crystal	space group	theory	remark	result
ordered Sr0.5Ca0.5SnO3	No. 44	r²SCAN	-	electron band mass 0.36 mₑ
tricalcium diantimonide (Ca3Sb2)	No. 164	PBEsol on HSE06 bands+SOC	-	one-third of the trace of the electron mobility tensor at 300 K 99.92 cm² V⁻¹ s⁻¹; basal-plane electron mobility at 300 K 90.38 cm² V⁻¹ s⁻¹; electron mobility along the c axis at 300 K 119.0 cm² V⁻¹ s⁻¹; directionally averaged hole mobility at 300 K 122.8 cm² V⁻¹ s⁻¹; basal-plane hole mobility at 300 K 74.94 cm² V⁻¹ s⁻¹; hole mobility along the c axis at 300 K 218.4 cm² V⁻¹ s⁻¹
Ta2WO8	Cm	LAK	doubtful: it includes the strain energy of another functional's geometry	formation energy per atom -2.9 eV/atom
carbon dioxide (CO2)	No. 119	HSE	-	calculated energy band gap 10.0 eV